Computed values

[LDA on r2SCAN+rVV10 geometries] wurtzite ZnO with Al replacing Zn at the 180° domain wall on (11-20), the armchair inversion boundary, charge +1, one defect per 116 Å² of wall (remark: not checked against measurements; uncorrected for its images' field, which can attract the wall): binding energy to the wall (positive if they attract) = 0.051 eV, size of its energy difference between the two domains = 0.000 eV
[r2SCAN+rVV10] 3L MoSe₂ (AbA-BcB-CaC), sites lettered from the bottom, anions in capitals (remark: not checked against measurements): valence band maximum relative to the vacuum above (at Γ) = -5.322 eV, share of the valence band maximum on layer 1 from the bottom = 15 %, share of the valence band maximum on layer 2 from the bottom = 58 %, share of the valence band maximum on layer 3 from the bottom = 27 %, conduction band minimum relative to the vacuum above (at 0.56 of the way from Γ to K) = -4.123 eV, share of the conduction band minimum on layer 1 from the bottom = 37 %
[DFT (LDA)] anatase TiO₂ with 7 Ti replaced by Sn in a supercell of 8 formula units, one quasi-random cell, stress-free, space group P-42m, the ideal anatase cell's axes a ≤ b (remark: the same calculation in r2SCAN+rVV10 missed its lab check): soft-mode frequency along a = 246 cm-1, soft-mode frequency along b = 246 cm-1, soft-mode frequency along c = 440 cm-1, soft-mode share of the ionic permittivity along a = 0.28, soft-mode share of the ionic permittivity along b = 0.28, soft-mode share of the ionic permittivity along c = 0.90
[r2SCAN-D4//PBE0-D3(BJ)] gas-phase reaction ZrCl3(dmae) → ZrCl3 + dmae, dmae: 2-dimethylaminoethoxo (remark: not checked against measurements): bond dissociation enthalpy at 298 K = 502.2 kJ/mol